Simulation summary

We ran DFT (r2SCAN) on the N–F complex (NO–FO) in ferroelectric orthorhombic HfO2 (charge +2, at a 3-fold site of O, C1 symmetry, atom: the defect's N, with 1 O and 3 Hf as neighbours) and found that its on-site force constant (stiffest axis, with all other atoms held) is 25.1 eV/Å², its on-site force constant (middle axis, with all other atoms held) is 13.7 eV/Å² and its on-site force constant (softest axis, with all other atoms held) is 9.64 eV/Å².
When B on Si's site next to interstitial Cu in α-quartz SiO2 [P3221] (charge 0, C1 symmetry, atom: the defect's B, with 4 O and 1 Cu as neighbours) is calculated with DFT (r2SCAN), the on-site force constant (stiffest axis, with all other atoms held) is 37.2 eV/Å², the on-site force constant (middle axis, with all other atoms held) is 28.0 eV/Å² and the on-site force constant (softest axis, with all other atoms held) is 19.3 eV/Å².
When the O–N complex (O_i–N_i) in c-Si (charge +1, Cs symmetry, atom: the defect's N, with 3 Si as neighbours) is calculated with DFT (r2SCAN), the on-site force constant (stiffest axis, with all other atoms held) is 44.3 eV/Å², the on-site force constant (middle axis, with all other atoms held) is 25.8 eV/Å² and the on-site force constant (softest axis, with all other atoms held) is 4.58 eV/Å².
When the N–N complex (N_i–N_i) in 4H-SiC (4H polytype, charge -2, Cs symmetry, atom: one of the defect's two N, with 1 C and 2 Si as neighbours) is calculated with DFT (r2SCAN) (remark: further local modes may be missing), the on-site force constant (stiffest axis, with all other atoms held) is 61.3 eV/Å², the on-site force constant (middle axis, with all other atoms held) is 31.9 eV/Å² and the on-site force constant (softest axis, with all other atoms held) is 5.19 eV/Å².
When the O–Ge complex (ON–GeSi) in beta-Si3N4 (charge -1, Cs symmetry, atom: the defect's O, with 2 Si as neighbours) is calculated with DFT (r2SCAN), the on-site force constant (stiffest axis, with all other atoms held) is 47.0 eV/Å², the on-site force constant (middle axis, with all other atoms held) is 16.1 eV/Å² and the on-site force constant (softest axis, with all other atoms held) is 7.41 eV/Å².
We ran DFT (r2SCAN) on C on Al's site next to Ga on Al's site in α-Al2O3 [R-3c] (charge +1, C1 symmetry, atom: the defect's C, with 3 O as neighbours) and found that its on-site force constant (stiffest axis, with all other atoms held) is 67.8 eV/Å², its on-site force constant (middle axis, with all other atoms held) is 66.5 eV/Å² and its on-site force constant (softest axis, with all other atoms held) is 22.8 eV/Å².
We ran DFT (r2SCAN) on the H–N complex (H_i–N_O) in bixbyite In2O3 [#206] (charge 0, C1 symmetry, atom: the defect's N, with 1 H and 4 In as neighbours) and found that its on-site force constant (stiffest axis, with all other atoms held) is 43.0 eV/Å², its on-site force constant (middle axis, with all other atoms held) is 16.7 eV/Å² and its on-site force constant (softest axis, with all other atoms held) is 9.94 eV/Å².
We ran DFT (r2SCAN) on the O–Si complex (O_i–Si_Hf) in ordered Hf0.5Zr0.5O2 [#7] (polar orthorhombic phase, Hf and Zr in alternate (001) planes, charge 0, C1 symmetry, atom: the defect's Si, with 6 O as neighbours) (remark: the structure may be metastable in r2SCAN) and found that its on-site force constant (stiffest axis, with all other atoms held) is 35.4 eV/Å², its on-site force constant (middle axis, with all other atoms held) is 22.2 eV/Å² and its on-site force constant (softest axis, with all other atoms held) is 15.9 eV/Å².